Computed values

| compound | symmetry | system | functional | average surface stress (f$_{xx}$ + f$_{yy}$)/2 (positive in tension) [N/m] |
|---|---|---|---|---|
| AgIn$_3$P$_2$Te$_2$ (114) | P$\bar{4}$m2, no. 115 | outermost layer In, subsurface PTe | r2SCAN+rVV10 | 0.6 |
| MoNiP$_2$ (10$\bar{1}$4) | P6$_3$/mmc, no. 194 | outermost layer P, subsurface P and Mo$_2$Ni$_2$ | DFT-r2SCAN | 3.7 |
| B2 ScIr (100) | - | outermost layer half a plane of Sc, subsurface Ir | DFT-r2SCAN | 5.7 |
| Ba$_2$(O$_2$)F$_2$ (110) | C2/m, no. 12 | outermost layer BaF, subsurface O | DFT-r2SCAN | 0.2 |
| Al$_2$IrO$_6$ (110) | P4$_2$/mnm, no. 136 | outermost layer O (out of 3 O), subsurface 2 O (out of 3 O) and Al$_4$Ir$_2$O$_6$ | DFT-r2SCAN | 1.6 |
| In$_7$AlAs$_8$ (100) | F$\bar{4}$3m, no. 216 | outermost layer half a plane of In, subsurface 4 As | r2SCAN+rVV10 | 0.4 |
| K$_2$NiO$_2$ (001) | I4/mmm, no. 139 | outermost layer K, subsurface O | r2SCAN+U | 0.7 |
| ThAu | Cmcm | (010) surface, ending in Th over Au | DFT-r2SCAN | 0.9 |
| La$_2$S$_3$ (201) | Pnma, no. 62 | outermost layer half a plane of S, subsurface S (out of LaS), half a plane of La, La (out of LaS), half a plane of S and S | r2SCAN+rVV10 | 0.2 |
| LaAsTe (101) | Pnma, no. 62 | outermost layer LaTe, subsurface Te | r2SCAN+rVV10 | 0.5 |
| PtP2O7 | P21/c | (11-1) surface, ending in O over O (out of 3 O), O, P, PO2, O, 2 O (out of 3 O) and O | DFT-r2SCAN | 0.6 |
| Pd$_5$GaAs (100) | P4/mmm, no. 123 | outermost layer half a plane of Pd$_2$Ga, subsurface Pd$_3$As | DFT-r2SCAN | 0.8 |